crystal & symmetry & method & electron drift velocity at 100 kV/cm and 600 K [10⁷ cm/s] \\
\hline
MgGa$_2$Se$_2$S$_2$ & #166 & ensemble Monte Carlo (on r2SCAN's valleys corrected by HSE06) & 0.98 \\